First-principles data

According to GGA-PBEsol, trigonal Li₂UN₂(112̄0) (space group P3̄m1, #164) (slab thickness = 3.4 Å) has a mean nearest-neighbour (NN) spacing of 2.007 angstrom, a slab thickness between the outermost nuclei of 2.055 angstrom and a minimum interatomic distance of 1.982 angstrom.
According to GGA-PBEsol, orthorhombic Fe₄Ni₅(010) (space group Immm, #71) (slab thickness = 17.6 Å) has a mean nearest-neighbour (NN) spacing of 2.404 angstrom and a minimum interatomic distance of 2.323 angstrom.